Calculated properties

According to DFT-r2SCAN, a (010) slab of ScMg3Au2 in Pmc21, orthorhombic (top layer Mg, then Au) has an electron work function of 3.64 eV.
At the DFT-r2SCAN level, a (10-11) slab of PtAuIn2 in P-3m1, trigonal (top layer Pt, then In) shows an electron work function of 4.59 eV.